Computed values

Task: estimate the DFT (r2SCAN) result for S substituting for O (next to 2 Te) in CaTeO4 [Pbcn] (1 in 32) (remark: doubtful: the cell isn't fully relaxed).
Answer: substitution energy 3.1 eV

Q: What does PBEsol+DMFT give for a (100)-cut slab of PdNi₄ (about 7 Å thick ({211} on the underlying cubic axes), with Pt for the outermost Ni)?
A: The largest lasting moment of a d shell in the paramagnet is 0.532 μB, the largest instantaneous moment of a d shell is 1.058 μB and the mass enhancement of the quasiparticles is 2.415.

Task: estimate the PBEsol+DMFT result for a Cd-for-Si substitution in C54 titanium disilicide [Fddd] (25% Cd).
Answer: largest lasting moment of a d shell in the paramagnet 0.225 μB and largest instantaneous moment of a d shell 1.675 μB

Task: estimate the PBEsol+DMFT result for a vanadium-for-Nb substitution in ZrNbTe₄ [P3̄m1] (1 in 4).
Answer: largest lasting moment of a d shell in the paramagnet 2.351 μB and largest instantaneous moment of a d shell 2.772 μB

Task: estimate the DFT (r2SCAN) result for a Ru-for-Co substitution in Hf₄CoBi₂ [C2/c] (1 in 4).
Answer: density of states within about 0.4 eV of the Fermi level 0.674 states/eV per atom

Q: What does optB86b-vdW give for the (010) surface of lithium azide (LiN3) [C2/m] (8.2 Å film)?
A: The ionization potential is 6.0 eV.

Task: estimate the DFT (PBEsol) result for a neutral Se vacancy in a sheet of Ta₂Te₂Se (30-atom cell) (remark: doubtful).
Answer: work function 4.7 eV

Q: What does DFT (r2SCAN) give for CaCoTeO₆ [P312]?
A: The spin polarisation near the Fermi level is -85.13 % and the largest spin moment on one atom is 0.849 μB.